DFT results

a 2-atom Mn cluster on TiN(111), with a full layer of O in the places of the next N, lowest form found, unreacted with the surface by r2SCAN+rVV10 (remark: this method missed its lab check; an idealized termination) → binding energy per atom against isolated adatoms (positive if bound) -0.06 eV, energy to detach one atom as an isolated adatom -0.11 eV, binding energy per atom against free atoms (positive if bound) 2.67 eV
2-atom titanium cluster adsorbed on θ-TaN(0001) whose next N sites are all filled by NH, lowest form found, including any reaction with the surface by DFT (PBEsol) (remark: the same calculation in r2SCAN+rVV10 missed its lab check; it reacts with the surface, and a lower structure may well be missing; an idealized termination) → binding energy per atom against isolated adatoms (positive if bound) 0.15 eV, energy per atom relative to the bulk metal -1.47 eV
Pd_4 cluster adsorbed on Rh(111), lowest form found, unreacted with the surface by r2SCAN+rVV10 (remark: this method missed its lab check; a larger cell may hold a lower, longer shape; the slab's magnetism may be an artefact) → binding energy per atom against isolated adatoms (positive if bound) 0.33 eV, energy to detach one atom as an isolated adatom 0.53 eV, binding energy per atom against free atoms (positive if bound) 4.04 eV, energy to split into adsorbed clusters of 2 and 2 atoms 0.75 eV
a 4-atom Sb cluster on bare β-Si3N4(0001), lowest form found, unreacted with the surface by DFT (PBEsol) (remark: the same calculation in r2SCAN+rVV10 missed its lab check; the surface is metastable, as it has a lower form) → binding energy per atom against isolated adatoms (positive if bound) 0.89 eV, binding energy per atom against free atoms (positive if bound) 4.20 eV, energy to split into adsorbed clusters of 2 and 2 atoms 0.80 eV
Mg5 supported on trimethylsilylated α-cristobalite SiO2(101) with OSiMe3 and OH surface densities of 2.4 and 2.4 nm⁻², respectively, lowest form found, unreacted with the surface by rev-vdW-DF2 (remark: the same calculation in r2SCAN+rVV10 missed its lab check; an atom lies within the surface; may include a change of the surface itself; includes the cost of raising sunken adatoms to the surface; rests on an intact structure that is metastable against reacting with the surface) → binding energy per atom against isolated adatoms (positive if bound) 0.22 eV
Fe_2/ML-WS2 (ML = monolayer), lowest form found, unreacted with the surface by rev-vdW-DF2 (remark: the same calculation in r2SCAN+rVV10 missed its lab check; rests on an intact structure that is metastable against reacting with the surface) → binding energy per atom against isolated adatoms (positive if bound) 0.30 eV, energy to detach one atom as an isolated adatom 0.59 eV, energy per atom relative to the bulk metal 2.78 eV, binding energy per atom against free atoms (positive if bound) 2.25 eV
a 2-atom Co cluster on bare bixbyite In2O3(111), lowest form found, including any reaction with the surface by DFT (PBEsol) (remark: the same calculation in r2SCAN+rVV10 missed its lab check; it reacts with the surface, and a lower structure may well be missing) → binding energy per atom against isolated adatoms (positive if bound) 0.01 eV, energy per atom relative to the bulk metal 1.59 eV, binding energy per atom against free atoms (positive if bound) 4.23 eV
Au_4 on bare CoSi2(111) terminated by a Si-Co-Si trilayer, lowest form found, unreacted with the surface by r2SCAN+rVV10 (remark: this method missed its lab check) → binding energy per atom against isolated adatoms (positive if bound) -0.34 eV, energy to detach one atom as an isolated adatom -0.30 eV, energy per atom relative to the bulk metal 0.00 eV, binding energy per atom against free atoms (positive if bound) 3.82 eV, energy to split into adsorbed clusters of 2 and 2 atoms 0.00 eV
RuO2(110)-supported Al_4 cluster (bare support), lowest form found, unreacted with the surface by r2SCAN+rVV10 (remark: this method missed its lab check; a larger cell may hold a lower, longer shape; rests on an intact structure that is metastable against reacting with the surface; the slab's magnetism may be an artefact) → binding energy per atom against isolated adatoms (positive if bound) -0.03 eV, energy to detach one atom as an isolated adatom 0.02 eV, energy per atom relative to the bulk metal -1.18 eV, binding energy per atom against free atoms (positive if bound) 4.92 eV, energy to split into adsorbed clusters of 2 and 2 atoms -1.39 eV
a 2-atom Fe cluster on bare TaC(100), lowest form found, unreacted with the surface by r2SCAN+rVV10 (remark: this method missed its lab check) → binding energy per atom against isolated adatoms (positive if bound) 0.35 eV, energy to detach one atom as an isolated adatom 0.71 eV, energy per atom relative to the bulk metal 1.34 eV, binding energy per atom against free atoms (positive if bound) 3.55 eV
2-atom Mg cluster on bare NiSi(010), in the setting Pnma, whose b is the shortest axis, lowest form found, unreacted with the surface by r2SCAN+rVV10 (remark: this method missed its lab check; the thin slab distorts; the surface is metastable, as it has a lower form) → binding energy per atom against isolated adatoms (positive if bound) -0.03 eV, energy to detach one atom as an isolated adatom -0.05 eV, energy per atom relative to the bulk metal -0.85 eV, binding energy per atom against free atoms (positive if bound) 2.67 eV
Sb_2/m-HfO2(-111) with 2.3 terminal OH/nm² and 2.3 bridging OH/nm², lowest form found, unreacted with the surface by HSE06+D3(BJ)//r2SCAN+rVV10 (remark: the same calculation in r2SCAN+rVV10 missed its lab check) → binding energy per atom against isolated adatoms (positive if bound) 1.07 eV, energy to detach one atom as an isolated adatom 2.14 eV, binding energy per atom against free atoms (positive if bound) 2.13 eV
Zn_6 on Si(111) terminated with 1 ML CH3, counted as one CH3 per top Si atom, lowest form found, unreacted with the surface by DFT (PBEsol) (remark: the same calculation in r2SCAN+rVV10 missed its lab check; may include a change of the surface itself; a larger cell may hold a lower, longer shape) → binding energy per atom against isolated adatoms (positive if bound) 0.38 eV, energy to detach one atom as an isolated adatom 0.48 eV, energy per atom relative to the bulk metal 1.16 eV, binding energy per atom against free atoms (positive if bound) 0.42 eV, energy to split into adsorbed clusters of 4 and 2 atoms 0.66 eV, energy to split into adsorbed clusters of 3 and 3 atoms 1.08 eV
Sb_n (n = 5) on bare rutile-phase TiO2(110), lowest form found, unreacted with the surface by DFT (PBEsol) (remark: the same calculation in r2SCAN+rVV10 missed its lab check; depends on the slab's thickness) → binding energy per atom against isolated adatoms (positive if bound) 1.15 eV, energy to detach one atom as an isolated adatom 1.34 eV, binding energy per atom against free atoms (positive if bound) 2.76 eV, energy to split into adsorbed clusters of 3 and 2 atoms 1.60 eV